Simulation summary

We ran HSE06 on interstitial Ru (Ru_i) in 4H-silicon carbide (overall spin moment 0 μB when the defect charge is 0, 1 μB when it is -1) (remark: one charge is never the lowest (negative U); such barriers missed their lab check, and real ones can be far lower) and found that its E_b,n (classical, CC diagram, q = 0 before capture) is 0.02 eV, its electron capture barrier from Marcus theory (initial charge state 0) is 0.03 eV and its ΔE_b for h⁺ capture (Marcus), initial charge state -1 is 0.86 eV.

When a complex of Al substituting for Si and a N vacancy (Al_Si–V_N) in β-silicon nitride (space group P6_3/m) (N site with Si coordination number 3 and average bond distance 1.73 Å, supercell moment 1 μB for charge +1, 0 μB for charge 0) is calculated with HISS (remark: one charge is never the lowest (negative U); the carrier changes its orbital on the way; from an extrapolated curve; such barriers missed their lab check, and real ones can be far lower), the E_b,n (classical, CC diagram, q = +1 before capture) is 1.79 eV and the classical barrier for hole capture at charge state 0 (configuration-coordinate diagram) is 0.04 eV.

When Se substituting for O (Se_O) in bixbyite indium oxide (space group Ia-3) (overall spin moment 1 μB when the defect charge is +5, 0 μB when it is +4) is calculated with HSE06 (remark: it has rearranged away from the named sites; one charge is never the lowest (negative U); an unsure charge correction; the host also self-traps holes; such barriers missed their lab check, and real ones can be far lower), the classical barrier for hole capture at charge state +4 (configuration-coordinate diagram) is 0.18 eV and the ΔE_b for h⁺ capture (Marcus), initial charge state +4 is 0.17 eV.